{"compound": "scheelite-type LuVO4", "system": "+0.5% (110) biaxial strain", "method": "DFT (PBEsol)", "static dielectric constant": 17.0}
{"compound": "RbKMgH4", "space_group": "I4mm", "system": "external pressure of 20 GPa", "method": "DFT (PBEsol)", "static dielectric constant": 6.2}
{"compound": "BeAl2Te4", "space_group": "I-4", "method": "r2SCAN meta-GGA", "static dielectric constant": 9.2}
{"compound": "Mg2SiO4", "space_group": "Cmc21", "system": "at 5 GPa", "method": "r2SCAN meta-GGA", "static dielectric constant": 13.5, "expt.": "Mg2SiO4 (forsterite, Pnma) at ambient pressure: static permittivity 6.2 (at 1 MHz)"}
{"compound": "K2Na2MgZn3P4", "space_group": "Fmm2", "method": "r2SCAN meta-GGA", "static dielectric constant": 14.4}
{"compound": "double perovskite Ba2ZnWO6", "method": "r2SCAN meta-GGA", "static dielectric constant": 31.9, "expt.": "static permittivity 29.1 (ceramic, at 6.8 GHz, sintered at 1330 C)"}
{"compound": "BiGaTeO6", "space_group": "P312", "method": "r2SCAN meta-GGA", "static dielectric constant": 24.1}
{"compound": "KSnSe3", "space_group": "P-1", "method": "r2SCAN meta-GGA", "static dielectric constant": 11.6}